At the DFT-HSE06 level, an ordinary Ge–Ge bond in the vicinity of the interface of nitrided GeO2 with (001) germanium (z = 1.1 Å into Ge, with z = 0 at interface 2) (remark: one site in one model; shallow levels aren't counted) shows an equilibrium charge state for any Fermi level position in the Ge gap of 0.00 e. At the DFT-HSE06 level, interstitial O near the Al2O3/Ge(001) interface (6.3 Å into the amorphous Al2O3 from interface 2, the lower (001) face of Ge against Al2O3, bonded to 1 Al + 1 O at charge 0) (remark: one site in one model; shallow levels aren't counted) shows an equilibrium charge state for any Fermi level position in the Ge gap of 0.00 e.